Computed values

Compound & System & Functional & Alloy formation energy referenced to the corresponding GeP and SiP sheets [meV/atom] \\
\hline
Si5GeP6 & sheet & revTPSS & 5.145 \\